surface decomposition of TiHF₃* to TiF₃* + H* on the Al termination of Al₃Ti(110) | optB88-vdW//rev-vdW-DF2 (remark: the same calculation in rev-vdW-DF2 missed its lab check) | activation barrier from the adsorbed reactant: 0.89 eV
gaseous IrCp(CO)(OH2), name: aqua(carbonyl)(cyclopentadienyl)iridium | ωB97M-V//ωB97X-D3(BJ) | C 2p share of the orbital emptied by vertical ionization: 48 % | Ir 5d share of the orbital emptied by vertical ionization: 42 % | O 2p share of the orbital emptied by vertical ionization: 7 % | root-mean-square radius of the orbital emptied by vertical ionization: 2.0 Å
reaction Ni(Me-amd)* → Ni* + Me-amd* on Si-terminated NiSi2(111), Me-amd: N,N'-dimethylacetamidinate | optB88-vdW//rev-vdW-DF2 (remark: the same calculation in rev-vdW-DF2 missed its lab check; a much lower path may exist) | activation barrier from the adsorbed reactant: 1.25 eV
gas-phase electron-impact dissociative ionization Fe(CO)₃ + e⁻ → CO⁺ + Fe(CO)₂ + 2e⁻ | r²SCAN-D4//ωB97X-D3(BJ) (remark: not checked against measurements) | thermochemical threshold energy at 0 K: 16.02 eV
methylated amorphous SiO₂ with 2.8 Si-CH₃/nm² and 1.4 OH/nm² (model of SiOCH), reaction [C2H3O2]* + Ru(EtCp)2 → EtCp* + [C2H3O2]Ru(EtCp) (Ru(EtCp)2 = bis(ethylcyclopentadienyl)ruthenium) at a full inhibitor layer of acetic acid (bound by AcOH + OH* → C2H3O2* + H2O; 0.7 per nm²), 1.45 nm² periodic slab model | optB88-vdW//r²SCAN+rVV10 (remark: not checked against measurements; one patch of a glass that a learned potential made; the slab may have a lower form) | reaction energy (from the separated reactants to the separated products): 2.47 eV
an adatom of O on free-standing monolayer 1T-HfS2 | HSE06 (remark: the same atoms are lower as another defect; such sites, shapes and spins missed their lab check) | net spin moment (charge +2): 0.0 μB | distance from the O atom to its nearest neighbour, S (charge +2): 1.57 Å | Bader charge of the O atom (charge +2): -1.31 e | net spin moment (charge +1): 1 μB | distance from the O atom to its nearest neighbour, S (charge +1): 1.57 Å | height of the O atom above the sheet's outer atomic plane (charge +1): 0.35 Å
amorphous In-Ga-Zn-O (In:Ga:Zn = 5:1:3), Zn atom (bonded to 5 O; 3.84 Å from the defect) at an O vacancy (charge 0; the missing O was bonded to 3 In; nearest metals In at 2.0 Å, Zn at 2.2 Å, In at 2.4 Å, In at 2.5 Å and In at 2.9 Å) | LAK on r²SCAN geometries (remark: such values missed their lab check; a learned potential made the glass; the structure isn't a minimum in HSE06; it may ionize in a larger cell) | quadrupole coupling C_Q of ⁶⁷Zn: 14.6 MHz
reaction CHNH(a) → CNH(a) + H(a) on δ-Ni₂Si(100), Ni termination, b < a < c axis convention | harmonic transition-state theory on RPBE//rev-vdW-DF2 | log10 of the forward rate constant in s⁻¹ (200 °C): 5.9 | log10 of the forward rate constant in s⁻¹ (300 °C): 7.4 | log10 of the forward rate constant in s⁻¹ (400 °C): 8.5 | log10 of the backward rate constant in s⁻¹ (300 °C, per site at unit coverages): 8.6
zincite (zinc oxide), defect pair of a Zn-site vacancy and a Cu substitutional on Zn, charge 0, spin 3/2, about C1 symmetry, nucleus: Zn with 4 O at 1.94 to 2.01 Å, 3.18 Å from the atom with the most spin | PBEsol on HSE06 geometries (remark: another electronic state than HSE06's; sensitive to the k-mesh; the isotropic part lacks core polarization) | isotropic ⁶⁷Zn hyperfine coupling a: -5.21 MHz | axial ⁶⁷Zn hyperfine coupling b (A∥ = a + 2b): 0.96 MHz
attack of OH⁻ on Si(CH₃)₃-OSi(OH)₃ (a cluster representing a silylated oxide or low-κ dielectric film) that breaks the Si–O bond in water, associative attack at 1 molar etchant, with 3 more water molecules included explicitly | ωB97M-V/C-PCM//B3LYP-D4 (remark: this method missed its lab check) | Gibbs energy barrier at 25 °C (largest rise from the reactants or any minimum reached first): 79.2 kJ/mol | log10 of the Eyring rate per bond in s⁻¹ (25 °C, 1 mol/L of etchant): -1.1
ZrO₂:Er (Pca2₁, 6.25% cation-site substitution, 1.56% of O sites vacant for charge balance), 0 GPa, Zr₃₀Er₂O₆₃ quasirandom supercell, single configuration, single domain, 1-axis on the long axis, 3-axis on the polarization vector as defined from cubic fluorite | r²SCAN+rVV10 (remark: not checked against measurements) | piezoelectric constant d33: -2.5 pm/V | piezoelectric constant d31: -1.3 pm/V | piezoelectric constant d32: -3.4 pm/V | piezoelectric constant d15: -2.2 pm/V | piezoelectric constant d24: 8.7 pm/V | piezoelectric constant d33,f of a clamped film (along c): -4.06 pm/V
bare TiN(100), reaction RuCp2 → C10H9Ru* + H* (by C-H scission, with the H going to the surface's N; RuCp2 = bis(cyclopentadienyl)ruthenium) at a full inhibitor layer of bis(dimethylamino)dimethylsilane (bound by SiMe2(NMe2)2 → SiC4H12N* + C2H6N*; 1.1 per nm²), less one molecule per cell,, 1.78 nm² cell, gas at 10 Pa | transition-state theory on rev-vdW-DF2//r²SCAN+rVV10 (remark: not checked against measurements; with estimated vibrations) | log10 of the rate constant of the reaction from the adsorbed state in s⁻¹ (250 °C): 4.9
beta-silicon nitride (space group No. 176), defect pair of a N-site vacancy and a B substitutional on Si, charge +1, spin 1/2, on the N site with 3 Si at a mean 1.73 Å, about Cs symmetry, nucleus: N with 3 Si at 1.70 to 1.76 Å, 1.7 Å from the atom with the most spin, mean of 2 alike | DD-PBE0 on HSE06 geometries (remark: this charge is never the stable one) | isotropic ¹⁴N hyperfine coupling a: 6.54 MHz | axial ¹⁴N hyperfine coupling b (A∥ = a + 2b): 1.47 MHz | quadrupole coupling eQVzz/h of ¹⁴N: -2.30 MHz | net spin on the atom (in its Voronoi cell): 0.026 electrons
Si(001)-2x1:H, reaction Si3H8(g) + H* → Si2H5* + SiH4(g) (exchange with a surface group; the molecule's Si atom gives one of its own H atoms to the leaving group, and takes the surface's) at a surface Ge atom next to Ge, 2.36 nm² simulation cell | rev-vdW-DF2//r²SCAN+rVV10 (remark: not checked against measurements) | activation barrier (from the adsorbed state): 1.67 eV | transition-state energy (relative to the separated reactants): 1.23 eV | reverse barrier (from the adsorbed products): 1.97 eV | overall barrier (largest rise from any state to a later one, desorption included): 1.67 eV
(100) slab in vacuum with 6 cation layers cleaved from bulk θ-Al₂O₃ (space group C2/m), indexed on a 11.8 × 2.9 × 5.6 Å cell, 2×1 cell, with 1 × (O added as a peroxide) on each face per 33 Å² cell | r²SCAN+rVV10 (remark: not checked against measurements; rough) | energy of a triplet state above the singlet: 4.7 eV
amorphous InGaZnO₄ generated with a cooling rate of 270 K/ps, In atom (bonded to 5 O; to 6 O without the defect; 2.49 Å from the defect) at an O vacancy holding one H (charge -1; as H on metal; the missing O was bonded to 2 In and 2 Ga; nearest metals Ga at 1.8 Å, Ga at 2.3 Å, In at 2.5 Å, Zn at 3.4 Å and In at 3.5 Å) | r2SCAN (remark: not checked against measurements; a learned potential made the glass; the structure isn't a minimum in HSE06; it may ionize in a larger cell; metals trap two of the electrons, and in HSE06 such forms are almost never as stable as charge +1; includes a lasting rearrangement of the glass; without the cell's charged background, about 0.2 eV higher per unit of positive charge; with the core hole its sign may differ) | initial-state In 1s binding-energy shift (relative to its element's mean in the defect-free film): 0.29 eV | initial-state In 1s binding-energy shift (relative to the same atom without the defect): -0.04 eV
wurtzite AlN with B on 16.7% of the cation sites, with the dopants confined to every second basal plane, stress-free, Al40B8N48 cell | r2SCAN (remark: the same calculation in r2SCAN+rVV10 missed its lab check) | electromechanical coupling kt²: 6.1 %
fcc copper, migration of the Mn_Cu–V_Cu pair, path: the lowest for long-range travel | PBEsol (remark: a rival form or path lies close; this method missed its lab check) | migration barrier at a hydrostatic volume change of -1.5%: 0.777 eV | migration barrier at a hydrostatic volume change of +1.5%: 0.727 eV | migration barrier at -2% biaxial strain in the (111) plane in the most favourable orientation: 0.790 eV | migration barrier at +2% biaxial strain in the (111) plane in the most favourable orientation: 0.721 eV | migration barrier at -1% strain under uniaxial stress along [100] in the most favourable orientation: 0.723 eV | migration barrier at +1% strain under uniaxial stress along [100] in the most favourable orientation: 0.698 eV
SrCa2In2Ge (space group Cmcm), r2SCAN structure, axes a < b < c | LAK | ballistic conductance per area (across the (001) plane): 0.108 ×10¹⁵ S/m² | ballistic conductance per area (across the (100) plane): 0.380 ×10¹⁵ S/m² | ballistic conductance per area (across the (010) plane): 0.0970 ×10¹⁵ S/m² | ballistic conductance per area (across the (110) plane): 0.357 ×10¹⁵ S/m² | ballistic conductance per area (across the (101) plane): 0.361 ×10¹⁵ S/m² | ballistic conductance per area (across the (011) plane): 0.115 ×10¹⁵ S/m²
a-HfO₂ with an OH site density of 6.7 sites/nm², inhibitor layer of aniline (bound by aniline + OH* → C6H6N* + H2O), 1.19 nm² periodic slab model | rev-vdW-DF2//r²SCAN+rVV10 (remark: r2SCAN+rVV10 missed its lab check on layers' densities and losses; one patch of a glass that a learned potential made; the full layer is unfavourable at 200 °C and 100 Pa) | reaction energy per added molecule (from 3.3 to 4.2 per nm²): 0.74 eV | reaction energy per added molecule (from 4.2 to 5 per nm²): 1.39 eV
gas-phase dissociative electron attachment e⁻ + BuPO3H2 → CH3CH2CH2CH2P(O)OH⁻ + OH, parent molecule: butylphosphonic acid | B2GP-PLYP-D3(BJ)//ωB97X-D3(BJ) (remark: not checked against measurements) | thermochemical threshold energy at 0 K: 3.25 eV
reaction MoCl* → Mo* + Cl* on Mo(321) precovered with 7.2 Cl per nm², periodic surface cell of 1.11 square nanometres | rev-vdW-DF2 (remark: this method missed its lab check on clean surfaces' barriers; the layer rearranges into a higher form than its reference, and a lower one may exist; an adsorbed state may be short-lived; the barrier may be far too high, as the path may not begin at the reactant's lowest pose; the saddle has no imaginary mode on a rigid slab) | activation barrier from the adsorbed reactant: 0.96 eV
gold (space group No. 225), freestanding [111]-oriented nanowire, 0.77 nm in diameter,, 19 atoms per unit cell, T = 300 K, transport along the wire axis | PBEsol on rescaled r²SCAN geometries (remark: not checked against measurements; partly reconstructed from the ideal cut) | ballistic conductance: 3.96 G₀ | ballistic conductance per cross-sectional area: 0.671 ×10¹⁵ S/m² | ratio to the bulk's ballistic conductance per area: 0.785 | ratio to the bulk's conductivity (at the same constant relaxation time): 0.531
zinc-blende-type AlN alloyed with Yb at a cation fraction of 25%, zero pressure, one Al₃₆Yb₁₂N₄₈ SQS | r2SCAN (remark: not checked against measurements) | energy relative to the wurtzite phase: 110.2 meV per formula unit
aqueous [Ge(C₃H₃O₄)(OH)₃] complex, tetrahedral, singlet, ligand bound by 1 carboxyl O, protonated at carboxyl O; ligand, in any protonation state: malonate | B3LYP-D4/C-PCM with no outer waters | highest harmonic wavenumber: 3775 cm-1
non-polar orthorhombic (Pbcn) HfO2 with Zr on 75% of the cation sites, with the dopants filling adjacent cation planes in turn, normal to the polar phase's a axis, stress-free, Zr24Hf8O64 cell | r²SCAN+rVV10 | volume per cation site: 36.77 Å³
interstitial H in amorphous In-Ga-Zn oxide (In:Ga:Zn = 10:1:1), 177-atom sample no. 2 | HSE06 (relaxed in HSE06) + transition-state theory with r²SCAN prefactors (remark: a learned potential made the glass; the activation energy is too high, to judge by measurements) | activation energy of the defect's diffusivity (charge +1, 100 to 400 °C): 1.62 eV | log10 of the diffusivity's Arrhenius prefactor in cm²/s (charge +1, 100 to 400 °C): 0.3
SiFI* ⟶ SiF* + I* dissociation on the mixed Ru/Si-terminated (110) facet of RuSi (CsCl type) | harmonic transition-state theory on r²SCAN+rVV10//rev-vdW-DF2 (remark: the same calculation in rev-vdW-DF2 missed its lab check on barriers) | log10 of the forward rate constant in s⁻¹ (200 °C): 11.7 | log10 of the forward rate constant in s⁻¹ (300 °C): 11.8 | log10 of the forward rate constant in s⁻¹ (400 °C): 11.8 | log10 of the backward rate constant in s⁻¹ (300 °C, per site at unit coverages): 8.0
gas-phase DEA reaction SnH₃F + e⁻ → SnH₃⁻ + F | r²SCAN-D4//ωB97X-D3(BJ) (remark: not checked against measurements) | thermochemical threshold energy at 0 K: 3.12 eV
gas-phase ion-pair formation e⁻ + Hf(OEt)3 → Hf(OEt)2⁺ + OEt⁻ + e⁻ | B2GP-PLYP-D3(BJ)//ωB97X-D3(BJ) (remark: not checked against measurements) | thermochemical threshold energy at 0 K: 9.33 eV
p(2×2) asymmetric-dimer reconstruction of clean Ge(100), C atom (bonded to H and 2 C; one of 3 alike) of intact adsorbed pyridine, adsorbed at a surface density of 0.78 × 10¹⁴ per cm² | HSE06 ΔSCF on r²SCAN+rVV10 geometries (remark: less sure, as electrons probably drifted into a level that the hole pulls down) | core-level C 1s binding energy (from the vacuum level of the adsorbate-free surface, calibrated to one measured line): 290.45 eV
CH₃CHC(O)CHC* + O* -> CH₃CC(O)CHC* + OH* on Ru (0001) | rev-vdW-DF2 (remark: this method missed its lab check) | activation barrier from the separately adsorbed reactants: 1.80 eV